Computed values

r2SCAN predicts that V3Mn2Si3 (P63/mcm, No. 193) (element: N) has a theoretical Eg after N filling of 0.00 eV.